Computed values

- MnFe2Pt2Co5 (P4mm): DFT-PBEsol density of states within about 0.2 eV of the Fermi level 0.960 states/eV per atom, spin polarisation near the Fermi level -18.08 %
- Cu2ZnGeSTe3 (No. 38), at 6 GPa: DFT-PBEsol volume 22.5 Å³/atom
- ordered Ga0.6Al0.4As (No. 119), +1.5% uniaxial strain along [100]: DFT-PBEsol electron effective mass 0.06 m_e
- WMn2 intermetallic (No. 227): MS2 volume 11.9 Å³/atom